Simulation summary

tetragonal IrNiGeSi [P4mm] was studied in DFT (PBEsol), where its computed electronic band gap equals 0.0 eV.
Sn2GeSi3N8 [Pm] (-2.4% uniaxial strain along [001]) was studied in DFT (PBE), where its electron effective mass equals 0.32 m_e.
Within DFT (PBEsol), orthorhombic La2Pd2GaAs [Imm2] (same cell size and shape as La2Ni2GaAs) is found to have an average distance from each atom to its closest neighbor of 2.629 Å and an average of the 3 shortest interatomic distances from the Pd site of 2.393 Å.
monoclinic MgNi2V2O8 [P21/c] was studied in PBE+U, where its lattice parameter a equals 5.455 Å, its lattice parameter b equals 8.256 Å, its c lattice constant equals 9.205 Å and its conventional unit cell angle β equals 120.9 °.